First-principles data

At the ωB97M-V//ωB97X-D3(BJ) level, gaseous Sc(NH2)(OiPr)2 (name: amidodiisopropoxoscandium) (remark: not checked against measurements) shows a VIE of 8.86 eV, an IE_ad of 8.16 eV, an adiabatic electron affinity EA_ad of 0.15 eV and an anion vertical detachment energy of 0.35 eV.

According to r²SCAN+rVV10, a gain peak (mostly the symmetric stretch of H bonded to Mo and Si) in the infrared difference spectrum (after less before, reacting groups only, field normal to the surface, 20 cm-1 line width) of the step SiH4 → SiH3* + H* on clean Mo(110) surface (cell area 1.1 nm²) (remark: such values missed their lab check in r2SCAN+rVV10; the product may have lower forms) has an ω_harm of 1509 cm-1.

According to DD-PBE0 on HSE06 geometries, As on Si's site next to S on O's site in α-quartz SiO2 (space group P3221) (charge 0, spin 1/2, about C1 symmetry, nucleus: O with 1 Si at 1.63 Å and 1 As at 1.79 Å, 4.02 Å from the atom with the most spin) has an isotropic hyperfine interaction with the oxygen-17 nucleus of -103 MHz, an A_dip(¹⁷O) (A∥ = A_iso + 2A_dip) of -32.0 MHz, a nuclear quadrupole coupling constant of ¹⁷O of -6.49 MHz and a net spin within the atom's Voronoi cell of 0.180 electrons.

According to r2SCAN, an O vacancy with added H near the interface of monoclinic HfO2(001) on amorphous SiO2 (5.9 Å into the monoclinic HfO2 from interface 1) (remark: one site in one model; not checked against measurements) has a passivation reaction energy (negative if exothermic) exchanging atoms with H2 molecules (Fermi level at mid-gap of monoclinic HfO2) of -1.02 eV.

According to rev-vdW-DF2//r²SCAN+rVV10, Cl-covered In0.5Ga0.5As(110) at a coverage of 4.1 Cl atoms/nm², starting from the clean surface (1.46 nm² surface cell) (remark: a rebuilt layer, which a real surface needn't reach; r2SCAN+rVV10 missed its lab check on level shifts; the alloy is an ordered stand-in) has a change in the vacuum level from the unmodified surface, with potentials aligned deep in the slab of 1.23 eV.

At the DD-PBE0 level, fluorine incorporated in place of oxygen in an amorphous Ga-Zn-O network (Ga-to-Zn ratio of 1 to 2) (threefold O site in the pristine host, with Ga at 1.82 Å and Zn at 1.92 and 1.99 Å) (remark: a learned potential made the glass; not checked against measurements; one site in one model) shows a Fermi level, counted upwards from the conduction band minimum, at which the ion takes two electrons and parts into a neutral O vacancy and a distant ion (charge +1) of -0.20 eV.

At the RPBE on r²SCAN geometries level, Ni diffusion via vacancies in intermetallic RuTi (space group Pm-3m, No. 221) (substitutional on the Ti site, paired with V_Ti) (remark: not checked against measurements) shows an impurity–vacancy binding energy (positive if attractive) of -0.18 eV.

According to HSE06, the Li_Al-Ti_Al associate in wurtzite AlN (space group P63mc, No. 186) (charge 0, spin 1/2, about Cs symmetry, nucleus: N with 4 Al at 1.89 to 1.91 Å, 2.88 Å from the atom with the most spin, mean of 2 alike) has an isotropic hyperfine parameter A_iso of ¹⁴N of 3.59 MHz, a ¹⁴N anisotropic hyperfine constant b (A∥ = a + 2b) of 2.47 MHz, a CQ(¹⁴N) of 0.20 MHz, a η_EFG of 0.43, a net spin within the atom's Voronoi cell of 0.042 electrons and a PAW-sphere s spin population of the atom of 0.002 electrons.